compound  case  theory  remark  harmonic vibrational wavenumber ν̃ [cm-1]
hydroxylated α-cristobalite SiO₂(101) (single silanols, 4.9 OH/nm²)  band of the rock of CH2 bonded to C and Ru (mixed with the wag of CH2 bonded to C and Ru; one mode per cell) at the reacting site after the step O-H* + Ru(EtCp)(dmpd) → O-Ru(dmpd)* + EtCpH (dmpd = 2,4-dimethylpentadienyl), 1.6 nm² cell  GGA-PBEsol  such values missed their lab check in r2SCAN+rVV10; the product may have lower forms  988